DFT results

With transition-state theory on r2SCAN+rVV10 (no better than guessing on published processes), we obtain for the initial uptake of MoCl5 after the inhibitor C6H6 (100 Pa; a full layer wherever it stays) on clean W(110) vs. a-Si$_{3}$N$_{4}$, σ(NH$_{2}$) = 4.3 nm⁻², σ(NH) = 4.3 nm⁻² (precursor at 10 Pa) (remark: this method missed its lab check on sticking probabilities; first steps on ideal surfaces, not a film's selectivity; one patch of a glass that a learned potential made; the slab has a lower form; this approach missed its lab check on selectivity; uptake on Si3N4 may be too high; uptake on W(110) is rough) a log10 of the uptake rate on W(110) over that on Si3N4 (250 °C) of 0.0.